Simulation summary

[PBEsol ΔSCF on r2SCAN+rVV10 geometries] bare anatase TiO2(101), O atom (bonded to Ru; one of 2 alike) of intact adsorbed RuO4, coverage 0.86 per nm² (remark: not checked against measurements; less sure, as electrons probably drifted into a level that the hole pulls down): ΔBE(O 1s) vs. O bonded to Ru in RuO4(g) = -1.53 eV
[PBEsol ΔSCF on HSE06+D3(BJ) geometries] a-HfO2 on monolayer WSe2, O atom (bonded to 4 Hf at 2.13 to 2.35 Å; 2.1 Å from the defect's centre; 6.3 Å into the amorphous HfO2 from the interface) at an O vacancy (charge +2; 4.2 Å into the amorphous HfO2 from the interface) in a stack (remark: atoms' shifts narrowly missed their lab check; one small model of the interface; atoms move off their sites): O 1s XPS peak shift toward higher binding energy from the average position inside the amorphous HfO2 before the defect is introduced = 0.50 eV, initial-state contribution to the O 1s core-level shift relative to the mean line position inside defect-free amorphous HfO2 = 0.57 eV, O 1s final-state shift, referenced to the mean peak position in the interior of the pristine amorphous HfO2 = -0.07 eV
[r2SCAN ΔSCF] amorphous In-Ga-Zn-O (In:Ga:Zn = 1:1:2), O atom (neighbours Zn at 1.97 Å (which has 4 O), Zn at 2.03 Å (4 O), In at 2.08 Å (5 O), In at 2.15 Å (5 O)), defect-free quenched configuration #8 (remark: not checked against measurements; a learned potential made the glass): O 1s core-level binding energy shift relative to the O average in the defect-free film = -0.01 eV
[LAK ΔSCF on r2SCAN geometries] amorphous Ga-Zn oxide (Ga:Zn = 1:1), O atom (neighbours Ga at 1.80 Å (which has 4 O), Zn at 1.98 Å (4 O), Ga at 2.02 Å (5 O)), defect-free, quenched sample 6 (remark: not checked against measurements; a learned potential made the glass): O 1s core-level binding energy shift relative to the O average in the defect-free film = -0.57 eV
[PBEsol ΔSCF on HSE06+D3(BJ) geometries] a-HfO2 on monolayer WS2, O atom (bonded to 4 Hf at 2.11 to 2.34 Å; 2.4 Å from the defect's centre; 4.7 Å into the amorphous HfO2 from the interface) at an O vacancy (charge +2; 5.2 Å into the amorphous HfO2 from the interface) in a stack (remark: atoms' shifts narrowly missed their lab check; one small model of the interface; includes a wider rearrangement of the stack): O 1s BE shift vs. the same atom without the defect = 0.87 eV, ΔE_B^initial(O 1s) vs. the same atom without the defect = 0.93 eV, core-hole screening contribution to the O 1s shift with respect to the same atom in the absence of the defect = -0.06 eV
[r2SCAN ΔSCF] monoclinic ZrO2 (P21/c), Os_Zr center, charge -2, atom: O with 3 Zr at 2.13 to 2.29 Å and 1 Os at 2.32 Å, 2.3 Å from the defect (remark: such values missed their lab check): O 1s binding energy shift with respect to the corresponding site in the pristine bulk = -0.75 eV, O 1s core-level shift with respect to the site-averaged pristine bulk value = -0.53 eV, initial-state term of ΔE_B(O 1s) (defective minus perfect crystal, same site) = -0.51 eV, final-state relaxation contribution to the O 1s BE shift from the perfect-lattice value at the same site = -0.24 eV
[HSE06 ΔSCF on r2SCAN+rVV10 geometries] hexagonal La2O3(0001) hydroxylated to 10.0 OH groups/nm², surface O atom (bonded to H and 2 La, and to Ti of the adsorbate; 0.1 Å above the adsorbate-free surface's top heavy atom) beside the adsorbed product of the step O-Ti(NMe2)3* + H2O → O-Ti(NMe2)2(OH)* + HNMe2 (earlier: Ti(NMe2)4 binds at O-H and loses NMe2 as HNMe2), adsorbed at a surface density of 0.83 × 10¹⁴ per cm² (remark: its lab check passed, but had no case like this; one of several forms of this termination; the surface is metastable, as it has a lower form; the substrate's O line converged slowly; the product may have lower forms; a little less sure, as it converged slowly): O 1s binding energy shift relative to the substrate peak = 2.68 eV
[r2SCAN ΔSCF] glassy Ga2O3, O atom (neighbours Ga at 1.85 Å (which has 4 O), Ga at 1.88 Å (5 O), Ga at 2.01 Å (5 O)), defect-free quenched configuration #8 (remark: not checked against measurements; a learned potential made the glass): O 1s core-level binding energy shift relative to the O average in the defect-free film = -0.10 eV
[PBEsol ΔSCF on HSE06 geometries] HfO2/SiO2 bilayer on (001) silicon, O atom (bonded to 1 B at 1.36 Å and 1 Si at 1.67 Å with an angle of 136°; bonded to the added B; 0.3 Å into the Si from the Si/SiO2 interface at the channel's upper face) at a Si dangling bond (backed by two Si and one O) with B in place of the Si (charge 0; 1.0 Å into the Si from the Si/SiO2 interface at the channel's upper face) in a stack (remark: atoms' shifts narrowly missed their lab check; one small model of the interface; includes this model's interface dipole): ΔE_B(O 1s) relative to the average inside the defect-free amorphous SiO2 on the upper channel surface = -0.61 eV, initial-state contribution to the O 1s core-level shift, referenced to the mean line in the defect-free amorphous SiO2 on the channel's upper face = 0.53 eV, screening part of the O 1s core-level binding-energy shift vs. the average line in defect-free a-SiO2 on the channel's upper face = -1.14 eV
[r2SCAN ΔSCF on r2SCAN+rVV10 geometries] bixbyite-phase In2O3 (111) surface after fluorination (3.4 × 10¹⁴ bridging F atoms/cm²), O atom (in C5H7O2; bonded to C, and to In of the surface; one of 2 alike) of reacted acetylacetone (enol) (split into C5H7O2 (on In) and H (on O)), adsorbed at a surface density of 0.56 × 10¹⁴ per cm² (remark: not checked against measurements; other products may be lower): O 1s XPS chemical shift from O bound to C in gas-phase acetylacetone (Hacac) = -0.35 eV, initial-state part of the O 1s shift (relative to O bonded to C in gaseous Hacac) = 1.14 eV, screening (final-state) part of the O 1s binding-energy shift vs. O bonded to C in gas-phase acetylacetone = -1.49 eV
[r2SCAN ΔSCF] amorphous In-Ga-Zn-O (In:Ga:Zn = 1:3:6), O atom (of those within 4 Å) whose 1s level changes most at an O vacancy (charge 0) (remark: not checked against measurements; a learned potential made the glass; some sites may ionize in a larger cell; some sites include a lasting rearrangement of the glass): mean O 1s binding-energy shift of the 9 sites coordinated by 1 Ga and 3 Zn, referenced to the mean for O in the defect-free film = 0.07 eV, ΔE_B(O 1s) relative to the O average in the defect-free film (mean of the 5 sites coordinated to 1 In, 1 Ga and 2 Zn) = 0.14 eV, mean O 1s binding-energy shift of the 3 sites coordinated by 1 In and 3 Zn, referenced to the mean for O in the defect-free film = -0.27 eV
[r2SCAN ΔSCF] amorphous indium gallium oxide with an atomic In:Ga ratio of 3:1, O atom (neighbours In at 2.12 Å (which has 5 O), In at 2.21 Å (5 O), In at 2.21 Å (6 O), In at 2.23 Å (6 O); 2.67 Å from the defect) at an O vacancy (charge 0; the missing O was bonded to 4 In; nearest metals In at 1.8 Å, In at 2.0 Å, In at 2.4 Å, In at 2.6 Å and In at 3.3 Å) (remark: not checked against measurements; a learned potential made the glass; it may ionize in a larger cell): O 1s core-level binding energy shift relative to the O average in the defect-free film = -0.01 eV
[r2SCAN ΔSCF] rhombohedral perovskite LaAlO3, (V_O–H_i) defect complex, charge +1, atom: O with 2 Al at 1.88 to 1.93 Å and 4 La at 2.59 to 2.81 Å, 2.6 Å from the defect (remark: such values missed their lab check; the H fills the vacancy): E_B(O 1s) − E_B(O 1s, perfect crystal) = 0.22 eV, initial-state O 1s binding-energy shift with respect to the pristine crystal = 0.28 eV, final-state term of the O 1s CLS (referenced to the defect-free bulk) = -0.06 eV
[r2SCAN ΔSCF] amorphous In-Ga-Zn-O (In:Ga:Zn = 1:3:2), O atom (of a hydroxyl; neighbours Ga at 1.95 Å (which has 4 O), Zn at 2.00 Å (5 O), Zn at 2.22 Å (4 O); H at 1.003 Å; 1.0 Å from the defect) at interstitial H (charge +1; as a hydroxyl; nearest metals Ga at 2.3 Å, Zn at 2.4 Å, Zn at 2.5 Å, Zn at 2.7 Å and Ga at 2.9 Å) (remark: a learned potential made the glass; includes a lasting rearrangement of the glass; without the cell's charged background, about 0.2 eV higher per unit of positive charge): O 1s core-level binding energy shift relative to the O average in the defect-free film = 1.69 eV
[HSE06 ΔSCF on r2SCAN geometries] monoclinic HfO2 (P21/c), (Si_Hf–Cu_i) defect complex, charge +3, atom: O with 1 Cu at 1.82 Å, 1 Si at 1.86 Å and 2 Hf at 2.43 to 2.52 Å, 1.8 Å from the defect (remark: such values missed their lab check): O 1s binding energy shift with respect to the corresponding site in the pristine bulk = 1.91 eV, O 1s core-level shift with respect to the site-averaged pristine bulk value = 1.65 eV
[HSE06 ΔSCF on r2SCAN geometries] alpha-SnO, (Na_Sn–H_i) defect complex, charge 0, atom: O with 1 H at 0.99 Å, 2 Sn at 2.20 to 2.26 Å and 1 Na at 2.26 Å, 1.0 Å from the defect (remark: such values missed their lab check): E_B(O 1s) − E_B(O 1s, perfect crystal) = 1.30 eV
[r2SCAN ΔSCF] amorphous indium zinc oxide with an atomic In:Zn ratio of 5:1, O atom (of a hydroxyl; neighbours In at 2.26 Å (which has 6 O), In at 2.30 Å (5 O), In at 2.33 Å (6 O); H at 1.007 Å; 1.01 Å from the defect) at interstitial H (charge +1; as a hydroxyl; nearest metals In at 2.6 Å, In at 2.7 Å, In at 2.8 Å, In at 2.9 Å and In at 3.0 Å) (remark: a learned potential made the glass; without the cell's charged background, about 0.2 eV higher per unit of positive charge): O 1s core-level binding energy shift relative to the O average in the defect-free film = 1.24 eV
[PBEsol ΔSCF on r2SCAN+rVV10 geometries] bare InP(110), O atom (bonded to C, and to In of the surface; accepting an H bond from O) of intact adsorbed hexafluoroacetylacetone (enol), coverage 0.68 per nm² (remark: not checked against measurements): O 1s binding energy shift with respect to O bonded to C in Hhfac vapor = -2.80 eV
[PBEsol ΔSCF on HSE06 geometries] amorphous Al2O3 on β-Ga2O3(-201), O atom (bonded to 3 Al at 1.80 to 1.90 Å; 2.9 Å from the defect's centre; 4.5 Å into the amorphous Al2O3 from the interface) at an O vacancy (charge 0; 1.9 Å into the amorphous Al2O3 from the interface) in a stack (remark: atoms' shifts narrowly missed their lab check; one small model of the interface; the glass has partly ordered; includes this model's interface dipole): shift in O 1s binding energy relative to the average O 1s line in pristine β-Ga2O3 = -0.86 eV, initial-state part of the O 1s shift (relative to the mean line inside the β-Ga2O3 without the defect) = -1.45 eV, final-state (screening) part of the O 1s shift (relative to the mean line inside the β-Ga2O3 without the defect) = 0.59 eV
[r2SCAN ΔSCF] amorphous gallium zinc oxide with an atomic Ga:Zn ratio of 2:1, O atom (neighbours Ga at 1.83 Å (which has 4 O), Ga at 1.87 Å (4 O), Zn at 2.00 Å (4 O)), defect-free quenched configuration #5 (remark: not checked against measurements; a learned potential made the glass): O 1s core-level binding energy shift relative to the O average in the defect-free film = 0.16 eV
[HSE06 ΔSCF on r2SCAN+rVV10 geometries] ZnO(0001) (wurtzite, hydroxylated, 5.6 bridging OH/nm²), O atom (in C9H21O3Ti; bonded to C and Ti; one of 2 alike) of the adsorbed product of the step O-H* + Ti(OiPr)4 → O-Ti(OiPr)3* + iPrOH, adsorbed at a surface density of 0.92 × 10¹⁴ per cm² (remark: not checked against measurements; the slab has an unscreened polarization field; the product may have lower forms): core-level O 1s binding-energy shift relative to O bonded to C and Ti in gaseous Ti(OiPr)4 = -3.04 eV
[PBEsol ΔSCF on HSE06 geometries] amorphous HfO2 on amorphous In2O3, O atom (bonded to 1 N at 1.31 Å and 2 In at 2.26 to 2.34 Å; bonded to the added N; 1.7 Å into the amorphous In2O3 from the interface) at an O vacancy with 2 N in place of 2 O beside it (charge +5; spin moment 1 μB; 0.7 Å into the amorphous In2O3 from the interface) in a stack (remark: atoms' shifts narrowly missed their lab check; one small model of the interface; the mean of any spin-split line; includes a wider rearrangement of the stack; an unsure alignment; atoms move off their sites; the defect has rebonded away from its first site): O 1s BE shift vs. the same atom without the defect = 1.81 eV
[r2SCAN ΔSCF on HSE06 geometries] HfO2-on-silicon system with (001) substrate orientation, O atom (bonded to 4 Hf at 2.16 to 2.22 Å; 4.1 Å from the defect's centre; 3.5 Å into the amorphous HfO2 from the interface) at an O vacancy (charge 0; 1.0 Å into the amorphous HfO2 from the interface) in a stack (remark: atoms' shifts narrowly missed their lab check; one small model of the interface): O 1s XPS peak shift toward higher binding energy from the average position inside the amorphous HfO2 before the defect is introduced = 0.47 eV
[r2SCAN ΔSCF] amorphous gallium zinc oxide with an atomic Ga:Zn ratio of 1:2, O atom (neighbours Zn at 1.86 Å (which has 2 O), Zn at 1.90 Å (4 O), Zn at 2.05 Å (4 O), Zn at 2.10 Å (4 O); 2.67 Å from the defect) at an O vacancy (charge 0; the missing O was bonded to 1 Ga and 3 Zn; nearest metals Zn at 1.4 Å, Ga at 1.7 Å, Zn at 2.5 Å, Zn at 2.7 Å and Zn at 2.8 Å) (remark: not checked against measurements; a learned potential made the glass): O 1s core-level binding energy shift relative to the O average in the defect-free film = -0.17 eV